Computed values

Crystal, System, Functional, Remark, Minimum I(molecule)–Hf(surface) distance [Å], net Bader charge of the adsorbed molecule [e]
amorphous HfO2 surface bearing 6.7 OH groups per nm², "iodoethane adsorbed, 1.19 nm² cell", r2SCAN+rVV10, one patch of a glass that a learned potential made, 3.53, 0.03